Simulation summary

crystal, symmetry, functional, remark, AgBr–CuBr mixing energy (F4̄3m endmembers as reference) [meV per atom]
copper silver bromide Cu₃AgBr₄, "P4̄3m, cubic", PW91, doubtful: it includes the strain energy of another functional's geometry, 8.141